Simulation summary

According to PBEsol, monoclinic Cu1 Ge3 Ni1 O8 (#8) (-2.25% biaxial strain in the (100) plane) has a largest atomic spin magnetic moment of 1.567 μB and a mean biaxial stress (tension positive) of -9.633 GPa.
At the N12 level, trigonal Ca2 Fe1 O3 (#164) shows a largest atomic spin magnetic moment of 3.485 μB.
At the r2SCAN+rVV10 level, rhombohedral Ca1 F6 Mn1 (#148) (remark: doubtful: it relaxed to a cell whose proportions differ from the given one's by over 8%) shows a largest atomic spin magnetic moment of 2.567 μB.
According to HSE06, orthorhombic F4 Fe1 (#65) (-0.75% uniaxial strain along [100]) (remark: not the ground state) has a largest atomic spin magnetic moment of 3.332 μB.
According to LAK, cubic Al1 Cr1 Ni1 Ti1 (#216) (-2.4% uniaxial strain along [001]) has a largest atomic spin magnetic moment of 3.746 μB.
At the PBEsol+SOC level, rhombohedral As1 Fe1 In1 N1 (#160) shows a largest atomic spin magnetic moment of 2.217 μB and a max. abs. orbital moment on a single atom of 0.084 μB.
At the optB88-vdW+U level, ilmenite-type MnNiO3 (-1% biaxial strain in the (0001) plane) shows a largest atomic spin magnetic moment of 2.904 μB. In the lab, unstrained MnNiO3 (R-3) shows an ordered moment of 2.2 μB (for Mn, neutron diffraction).
At the rVV10 level, monoclinic CuC4N2H4Cl2 (#12) shows a largest atomic spin magnetic moment of 0.541 μB.
At the r2SCAN-L level, monoclinic Au1 Ba1 Cu1 F6 (#5) (remark: doubtful: the run may have ended in a false, metastable or unconverged electronic or spin state) shows a largest atomic spin magnetic moment of 0.000 μB.
At the rVV10 level, triclinic ordered VOI0.5Br1.5 (#1) shows a largest atomic spin magnetic moment of 0.777 μB.
At the HSE06 level, rhombohedral Al1 Co1 Ir1 Ta1 (#160) (-3% biaxial strain in the (110) plane) shows a largest atomic spin magnetic moment of 1.776 μB.
At the mTASK level, tetragonal O (#136) (at 3 GPa) shows a largest atomic spin magnetic moment of 0.848 μB.
According to LDA+U, monoclinic Br2 I2 Mn1 Pb1 (#12) has a largest atomic spin magnetic moment of 4.537 μB.
At the HSE12s level, trigonal Eu1 Mn2 P2 (#164) shows a largest atomic spin magnetic moment of 7.050 μB.
At the LDA level, monoclinic Br1 Co1 F1 (#11) shows a largest atomic spin magnetic moment of 2.571 μB.
According to PBEsol, trigonal Br6 In1 Mn1 V1 (#149) (remark: doubtful) has a largest atomic spin magnetic moment of 4.358 μB.